We ran r²SCAN on a (013)-oriented surface of FeNi2 (Immm, orthorhombic) and found that its workfunction is 4.94 eV.
When Sm3TaO7 (Cmcm) is calculated with HSE (remark: 4f moments left out), the total magnetic moment per atom is 0.00 μ_B/atom.
When LaIn3S6 (P21/m) is calculated with an optimally tuned hybrid (PBE-based, with a spin-orbit correction), the min. direct gap minus E_g (optimally tuned hybrid DFT) is 0.05 eV.
We ran r2SCAN+rVV10 on Ti3Tc2Zn (P-3m1, trigonal) and found that its volume is 14.7 Å³/atom.
We ran r²SCAN on Th2ZnGa3 (Fmmm, orthorhombic) and found that its G is 71 GPa and its Young's modulus (Y) is 172 GPa.
We ran r²SCAN on TiGeTe4 (Cmc2_1, orthorhombic) and found that its energy separation between the CBM and the opposite-spin conduction band edge is 0.00 eV, its interband spacing to the next-higher band at the electron band edge is 0.00 eV, its smallest separation ΔE_min to the next band for near-edge hole states is 0.02 eV, its smallest principal effective mass of holes is 0.44 m0, its largest principal effective mass of holes is 0.91 m0 and its energy separation between the VBM and the opposite-spin valence band edge is 0.00 eV.
We ran r²SCAN on Ta2MoN2 (I4/mmm, tetragonal) and found that its total magnetic moment per atom is 0.00 μ_B/atom.
We ran r2SCAN+U on the (0001) surface of Mg4V2O9 (P-3c1) and found that its adsorption energy for H2O bound to a cationic metal or metalloid centre is -1.22 eV, its adsorption energy for CO bound to a cationic metal or metalloid centre is -0.55 eV and its adsorption energy difference (CO minus H2O) at a metal or metalloid cation site is 0.67 eV.